{"compound": "SrNi2As2", "space_group": "I4/mmm", "method": "SCAN", "DOS near EF (about ±0.2 eV) [states/eV per atom]": 0.609}
{"compound": "V2TiSiC4", "space_group": "P3m1", "method": "HSE06", "DOS near EF (about ±0.2 eV) [states/eV per atom]": 0.268, "G_VRH [GPa]": 85.61, "Hill Young's modulus EH [GPa]": 226.4, "single-crystal elastic constant C11 [GPa]": 353.6, "single-crystal elastic constant C12 [GPa]": 144.3, "single-crystal elastic constant C13 [GPa]": 142.0}
{"compound": "Ca2Cu2PAs", "space_group": "P-6m2", "system": "+1.6% uniaxial strain along [1-100], other dimensions held", "method": "PBEsol", "DOS near EF (about ±0.2 eV) [states/eV per atom]": 0.152, "strain energy per atom [meV atom⁻¹]": 2.714, "uniaxial tensile stress (negative in compression) [GPa]": 2.878}
{"compound": "Sn2Cd2STe2Se", "space_group": "Pm", "method": "r2SCAN+rVV10", "DOS near EF (about ±0.2 eV) [states/eV per atom]": 0.153}
{"compound": "NaTiSe2", "space_group": "I-4m2", "method": "r2SCAN", "DOS near EF (about ±0.2 eV) [states/eV per atom]": 0.453, "⟨vF⟩ [10⁵ m/s]": 1.674, "spin polarization near the Fermi level [%]": 99.76, "single-crystal elastic constant C11 [GPa]": 54.42, "single-crystal elastic constant C12 [GPa]": 16.79, "single-crystal elastic constant C13 [GPa]": 17.59}
{"compound": "Cd5Cu", "space_group": "P4/mmm", "system": "on the lattice of Au5Cu", "method": "rVV10", "DOS near EF (about ±0.2 eV) [states/eV per atom]": 0.316}
{"compound": "TaPd", "space_group": "P4/nmm", "system": "+3% biaxial strain in the (001) plane", "method": "PBEsol", "DOS near EF (about ±0.2 eV) [states/eV per atom]": 0.581, "⟨vF⟩ [10⁵ m/s]": 4.203, "strain energy per atom [meV atom⁻¹]": 28.26, "mean in-plane stress (negative in compression) [GPa]": 9.004}
{"compound": "Zr3SiS", "space_group": "Cmcm", "method": "r2SCAN", "DOS near EF (about ±0.2 eV) [states/eV per atom]": 0.413}